First-principles data

Within rev-vdW-DF2, C2H5-precovered (2.9 nm⁻²), Al-terminated Al3Ta(110) with adsorbed Ta(CH3)3Cl (slab cell with a surface area of 1.4 nm²) is found to have a net Bader charge of the adsorbate of -1.68 e, a work-function difference between the surface with and without the adsorbate of -0.34 eV and a largest harmonic frequency of the adsorbed species of 3040 1/cm.
CoCl on the Co/Si-terminated (100) surface of CoSi at an initial I coverage of 5.1 atoms nm⁻² (slab cell with a surface area of 1.17 nm²) was studied in rev-vdW-DF2 (remark: the search may have missed a lower arrangement of the layer), where its net Bader charge of the adsorbate equals -0.47 e, its work-function difference between the surface with and without the adsorbate equals -0.11 eV and its largest harmonic frequency of the adsorbed species equals 270 1/cm.
Within rev-vdW-DF2, CH3CH(CH2)NCCH3/CoSi2(110) with mixed Co/Si termination is found to have a net Bader charge of the adsorbate of -1.22 e, a work function shift on adsorption at 1 adsorbate per 1.21 nm² of -0.85 eV and a largest harmonic frequency of the adsorbed species of 3039 1/cm.
Within rev-vdW-DF2, H adatom on Ru(0001) precovered with 1.9 hexafluoroacetylacetonate per nm² (1.59 nm² cell, hfac: hexafluoroacetylacetonate) is found to have a net Bader charge of the adsorbate of -0.23 e, a work-function difference between the surface with and without the adsorbate of -0.01 eV and a largest harmonic frequency of the adsorbed species of 1110 1/cm.
CpH adsorbed on Si-terminated NiSi2(111) precovered with 15.6 Si per nm² (slab cell with a surface area of 1.15 nm²) was studied in rev-vdW-DF2 (remark: the surface itself rearranges; the layer rearranges into a lower form than its reference), where its net Bader charge of the adsorbate equals -1.08 e, its work-function difference between the surface with and without the adsorbate equals -0.54 eV and its largest harmonic frequency of the adsorbed species equals 3112 1/cm.
N2O adsorbed on Mo(110) precovered with 8.9 Cl per nm² (1.12 nm² cell) was studied in rev-vdW-DF2 (remark: the layer rearranges into a higher form than its reference, and a lower one may exist; an adsorbed state may be short-lived), where its net Bader charge of the adsorbate equals -1.23 e, its work-function difference between the surface with and without the adsorbate equals 0.28 eV and its largest harmonic frequency of the adsorbed species equals 1378 1/cm.
Within rev-vdW-DF2, CH3CH2CH2 on Rh(100) is found to have a net Bader charge of the adsorbate of -0.11 e, a work function shift on adsorption at 1 adsorbate per 1.16 nm² of -0.52 eV and a largest harmonic frequency of the adsorbed species of 3015 1/cm.
CCHCHCO on Ir(100) was studied in rev-vdW-DF2, where its net Bader charge of the adsorbate equals -0.64 e, its work function shift on adsorption at 1 adsorbate per 1.19 nm² equals -0.55 eV and its largest harmonic frequency of the adsorbed species equals 3100 1/cm.
SiHI2/C54-TiSi2(111) (Si termination, I precoverage 5.9 nm⁻²) (slab cell with a surface area of 1.36 nm²) was studied in rev-vdW-DF2 (remark: the surface itself rearranges; the layer rearranges into a higher form than its reference, and a lower one may exist; the layer has a lower arrangement that the search missed), where its net Bader charge of the adsorbate equals -0.11 e, its work-function difference between the surface with and without the adsorbate equals 0.09 eV and its largest harmonic frequency of the adsorbed species equals 2135 1/cm.
Sn(NMe2)4 adsorbed on hydroxylated bixbyite In2O3(111), with 3.4 bridging OH per nm² (non-dissociative adsorption, θ = 0.56 nm⁻²) was studied in r²SCAN+rVV10 (remark: a bond of the surface opens), where its net Bader charge of the adsorbate equals 0.11 e and its adsorbate-induced shift of the vacuum level equals -0.08 eV.
Within r²SCAN+rVV10, MoCl5 adsorbed on a freestanding MoS2 monolayer with one S vacancy per 16 top-layer S sites (non-dissociative adsorption, θ = 0.72 nm⁻²) (remark: the gap nearly closes, so it's sensitive to the cell and method; at best metastable, as a reacted form is lower in r2SCAN+rVV10) is found to have a net Bader charge of the adsorbate of -0.07 e, an adsorbate-induced shift of the vacuum level of 0.10 eV and a magnitude of the net Hirshfeld spin moment on the adsorbate of 1.01 Bohr magnetons.
HBr(ads) on diamond(111) with one C–H bond per topmost C atom (non-dissociative adsorption, θ = 1.14 nm⁻²) was studied in r²SCAN+rVV10, where its net Bader charge of the adsorbate equals -0.02 e and its adsorbate-induced shift of the vacuum level equals 0.35 eV.
SiH3SiH2 adsorbed on the silicon-terminated (112) face of tetragonal MoSi2 already covered with 8.1 chlorine atoms per square nanometer (slab cell with a surface area of 1.24 nm²) was studied in rev-vdW-DF2 (remark: the surface itself rearranges; the layer rearranges into a higher form than its reference, and a lower one may exist; the layer has a lower arrangement that the search missed; may include a further rebuilding of the surface), where its net Bader charge of the adsorbate equals 0.30 e, its work-function difference between the surface with and without the adsorbate equals -0.30 eV and its largest harmonic frequency of the adsorbed species equals 2185 1/cm.
AlCl3 on the Al/Co-terminated (110) surface of CoAl at an initial PF3 coverage of 3.3 nm⁻² (slab cell with a surface area of 0.91 nm²) was studied in rev-vdW-DF2, where its net Bader charge of the adsorbate equals -0.10 e, its work-function difference between the surface with and without the adsorbate equals 0.32 eV and its largest harmonic frequency of the adsorbed species equals 537 1/cm.
SiH2Cl2 adsorbed on Ru/Si-terminated CsCl-type RuSi(110) precovered with 2.1 tmm per nm² (0.97 nm² cell, tmm: trimethylenemethane) was studied in rev-vdW-DF2 (remark: the surface itself rearranges; the layer rearranges into a higher form than its reference, and a lower one may exist; an adsorbed state may be short-lived; it may split as it lands), where its net Bader charge of the adsorbate equals -0.13 e, its work-function difference between the surface with and without the adsorbate equals 0.37 eV and its largest harmonic frequency of the adsorbed species equals 1761 1/cm.
Within rev-vdW-DF2, Cu(hfac) adsorbed on Al/Cu-terminated θ-CuAl2(101) (hfac: hexafluoroacetylacetonate) is found to have a net Bader charge of the adsorbate of -2.72 e, a work function shift on adsorption at 1 adsorbate per 1.88 nm² of 0.49 eV and a largest harmonic frequency of the adsorbed species of 3063 1/cm.
fluorinated α-Al2O3(1-102) (8.2 nm⁻² terminal F, 8.2 nm⁻² bridging F) with adsorbed CH4 (non-dissociative adsorption, θ = 0.82 nm⁻²) was studied in r²SCAN+rVV10 (remark: the surface is metastable, as it has a lower form), where its net Bader charge of the adsorbate equals 0.01 e and its adsorbate-induced shift of the vacuum level equals -0.05 eV.
Within rev-vdW-DF2, RuF5 on RuAl(100) with Al termination and an Ru precoverage of 22.3 per nm² (slab cell with a surface area of 1.07 nm²) (remark: the layer rearranges into a lower form than its reference; an adsorbed state may be short-lived; it may split as it lands; the layer has a lower arrangement that the search missed; the layer is metastable) is found to have a net Bader charge of the adsorbate of -1.45 e, a work-function difference between the surface with and without the adsorbate of 1.28 eV and a largest harmonic frequency of the adsorbed species of 606 1/cm.
Ru(EtCp)2 adsorbed on bare Ti(0001) (coverage 0.84 per nm², intact) was studied in r²SCAN+rVV10 (remark: partly dissociated, with a bond stretched by over 18%; may include a change of the slab's magnetic state; the slab's magnetism is unchecked; the slab's magnetism is probably much exaggerated; at best metastable, as a reacted form is lower in r2SCAN+rVV10; some Bader basins are ill defined), where its net Bader charge of the adsorbate equals -4.52 e.
InMe3 adsorbed on bare 4H-SiC(11-20) (non-dissociative adsorption, θ = 0.93 nm⁻²) was studied in r²SCAN+rVV10 (remark: partly dissociated, with a bond stretched by over 18%; at best metastable, as a reacted form is lower in r2SCAN+rVV10), where its net Bader charge of the adsorbate equals -0.37 e and its adsorbate-induced shift of the vacuum level equals -1.61 eV.
Within rev-vdW-DF2, OH adsorbed on silicon-terminated Mo3Si(110) after deposition of 17.7 at./nm² of silicon (slab cell with a surface area of 1.35 nm²) (remark: the search may have missed a lower arrangement of the layer) is found to have a net Bader charge of the adsorbate of -0.83 e, a work-function difference between the surface with and without the adsorbate of 0.05 eV and a largest harmonic frequency of the adsorbed species of 3461 1/cm.
Within r²SCAN+rVV10, (allyl)(cyclopentadienyl)palladium adsorbed on bare Cu(111) (non-dissociative adsorption, θ = 1.14 nm⁻²) (remark: partly dissociated, with a bond stretched by over 18%) is found to have a net Bader charge of the adsorbate of -0.80 e and a ΔΦ_ads of -1.19 eV.
AlH(CH2CHCH2) adsorbate on NiAl(100), Al-terminated was studied in rev-vdW-DF2 (remark: some starts fell apart, so it may be short-lived), where its net Bader charge of the adsorbate equals -1.99 e, its work function shift on adsorption at 1 adsorbate per 1.0 nm² equals -0.14 eV and its largest harmonic frequency of the adsorbed species equals 2937 1/cm.
CH3CHCH3 on Al/Cu-terminated η2-CuAl(001) (axis setting b < c < a) was studied in rev-vdW-DF2, where its net Bader charge of the adsorbate equals -0.72 e, its work function shift on adsorption at 1 adsorbate per 1.23 nm² equals 0.00 eV and its largest harmonic frequency of the adsorbed species equals 2969 1/cm.